Calculated properties

Calculations on SiC (R3m) with HISS yield a calculated band gap Eg of 2.56 eV. Experimentally, SiC (4H, P63mc) has a band gap of 3.3 eV (indirect).
Calculations on the (100) facet of Ca4PbTe5 (I4/mmm) (9.0 Å thick layer) with HSE06 hybrid DFT yield a calculated band gap Eg of 1.90 eV.
With vdW-DF-cx, we obtain for AgCuCdSnSe4 (C2) a calculated band gap Eg of 0.00 eV.
With DD-RSH-CAM, we obtain for BaBePH (P3m1) a calculated band gap Eg of 2.15 eV.
With HISS, we obtain for the (11-20) facet of BaIrSbO6 (P312) (8.0 Å thick layer) (remark: doubtful: the gap is so narrow that the bands may be crossed or inverted) a calculated band gap Eg of 0.09 eV.
Calculations on the (110) facet of RuPtP (F-43m) (7.8 Å thick layer) with r2SCAN+SOC yield a calculated band gap Eg of 0.00 eV.
With GAM, we obtain for CaCuSb (P63/mmc) a calculated band gap Eg of 0.00 eV.
With HSE06 hybrid DFT, we obtain for the (110) facet of TiTa4Mo5 (P4/mmm) (6.8 Å thick layer) a calculated band gap Eg of 0.00 eV.
With HSEsol, we obtain for the (010) surface of SrBiO2Br (P21/m) (10.6 Å film) a calculated band gap Eg of 4.13 eV.
Calculations on the (11-20) facet of Y3AuZn2 (P-3m1) (10.0 Å thick layer) with HSE06 hybrid DFT yield a calculated band gap Eg of 0.00 eV.
With r2SCAN meta-GGA, we obtain for the (11-20) facet of PtNi6 (R-3m) (3.8 Å thick layer) a calculated band gap Eg of 0.00 eV.
Calculations on the (11-20) facet of Gd2CCl (R-3m) (7.3 Å thick layer) with BEEF-vdW yield a calculated band gap Eg of 0.00 eV.
With rVV10, we obtain for Ti2Sn3S6Se4 (C2/m) a calculated band gap Eg of 0.00 eV.
Calculations on the (100) facet of CsNaZnS2 (C2/c) (10.0 Å thick layer) with DFT-LDA yield a calculated band gap Eg of 1.55 eV.
Calculations on the (100) surface of Pt2CuZn (I4/mmm) (7.9 Å film) with HSE06 hybrid DFT yield a calculated band gap Eg of 0.00 eV.
Calculations on the (010) facet of sodium nickelate (NaNiO2) (P21/c) (4.5 Å thick layer) with HSE06 hybrid DFT yield a calculated band gap Eg of 0.69 eV.
Calculations on the (010) facet of Pd6AuSb2 (C2/m) (8.3 Å thick layer) with mBEEF yield a calculated band gap Eg of 0.00 eV.
Calculations on the (001) surface of TaIr (Pmma) (4.8 Å film) with HSE06 hybrid DFT yield a calculated band gap Eg of 0.00 eV.
Calculations on the (0001) facet of MnNi3 (R-3m) (16.2 Å thick layer) with r2SCAN meta-GGA yield a calculated band gap Eg of 0.00 eV. Experimentally, bulk MnNi3 (ordered fcc, Pm-3m) has a band gap of 0 eV (metallic, no gap).
Calculations on RuPd2NiGe2 (P42/nmc) with GGA-PBEsol yield a calculated band gap Eg of 0.00 eV.
With HSE06 hybrid DFT, we obtain for Se (Cmcm) a calculated band gap Eg of 0.00 eV. Experimentally, Se (hexagonal, P3121) has a band gap of 1.74 eV (300 K, direct).
Calculations on Nb5Ru6Pd (Immm) with HSE06 hybrid DFT yield a calculated band gap Eg of 0.00 eV.
With MS-PBEl, we obtain for the (001) surface of Mg2C3 (Pnnm) (7.4 Å film) a calculated band gap Eg of 1.40 eV.
Calculations on the (100) facet of RbAuSeS2 (C2/c) (12.1 Å thick layer) with HSE06 hybrid DFT yield a calculated band gap Eg of 2.63 eV.